DFT results

Compound	Space group	Theory	Remark	Result
Ca2Ru3O8	R3m, rhombohedral	r2SCAN	-	theoretical band gap 0.48 eV
La5NiBi2	Pnma, orthorhombic	r2SCAN	the magnetic order is undecided	maximum magnetic moment on an individual atom 0.22 μB; saturation magnetization 0.04 T; modulus of the electron spin polarization P(EF) 22 %